r2SCAN+rVV10 predicts that a bilayer of α-In2Se3-type In2Te3 (fourfold side up) on α-In2Se3-type In2Te3 (fourfold side down) in AbBcA AbCcA stacking (stacking written from the bottom layer up, anion sites capitalized) (remark: not checked against measurements; a layer's own planes slip at some shifts, so it may keep its form only by symmetry) has a stacking energy relative to AbBcA BcAaB of 126.46 meV per unit cell and an interlayer spacing d (between the facing atomic planes) of 4.196 angstrom.